Crystal  Symmetry  Theory  Remark  Mixing enthalpy with respect to P3m1 SnSi5 and P3m1 CSi5 [meV/atom]
monoclinic SnCSi10  Pm  DFT (r2SCAN)  doubtful: it includes the strain energy of another functional's geometry  -8.549